DFT results

Formula & Case & Theory & Remark & Result \\
\hline
a-In–Ga–Zn–O with cation ratio In:Ga:Zn = 5:1:6 & O atom (bonded to 2 In, 1 Ga and 1 Zn at 1.93 to 2.22 Å), pristine, quenched model 3 & r²SCAN with semicore states & such values missed their lab check; a learned potential made the glass; the sign means little, as η is near 1 & ¹⁷O C_Q -2.03 MHz \\
amorphous TiSi2O6 & one H2 molecule, at one cell's bottleneck, in a ring of 2 Ti, 4 Si and 6 O atoms, centred 1.94 Å from the nearest atom of the undisturbed glass, closest contact H to O 2.26 Å & rev-vdW-DF2 on r²SCAN+rVV10 geometries & not checked against measurements; a learned potential made the glass; counted from a lower form of the glass & percolation barrier for diffusion through the glass, measured from the deepest site 0.54 eV \\
amorphous InGaZnO4 (cooled at 3 K/ps) & O atom (neighbours Ga at 1.85 Å (which has 4 O), Ga at 1.90 Å (4 O), In at 2.08 Å (5 O); 2.53 Å from the defect) at an O vacancy holding one H (charge +1; as H on metal; the missing O was bonded to 1 In and 2 Ga; nearest metals Ga at 1.5 Å, Ga at 2.0 Å, In at 2.5 Å, In at 3.2 Å and Ga at 3.6 Å) & LAK on r²SCAN geometries & such values missed their lab check; a learned potential made the glass; includes a lasting rearrangement of the glass & ¹⁷O C_Q 5.87 MHz; quadrupole asymmetry parameter η 0.81 \\
gaseous AlH2(PH3) & name: dihydrido(phosphine)aluminium & ωB97M-V//ωB97X-D3(BJ) & not checked against measurements & vertical ionization energy 6.53 eV; adiabatic ionization energy 5.79 eV; EA_v 0.46 eV; adiabatic electron affinity (EA_a) 0.89 eV; vertical electron detachment energy of the anion 1.19 eV \\